Computed values

1T-zirconium disulfide (P-3m1)
functional: HSE06+SOC
undoped carriers of each sign (900 K): 9.6e+15 per cm³

Cd4TeSe3 (Pmm2)
functional: r2SCAN+SOC
remark: The undoped crystal's own electrons and holes change the coefficient by 10 μV/K or more up to 10¹⁸ per cm³ at 900 K, and the second set's often at heavier doping and lower temperature too. Those values hang on the gap, and on giving electrons and holes the same relaxation time. r2SCAN usually makes a gap too narrow. HSE06 gives these bands a gap of 1.16 eV
undoped Seebeck coefficient (600 K): -464 μV/K
undoped Seebeck coefficient (900 K): -320 μV/K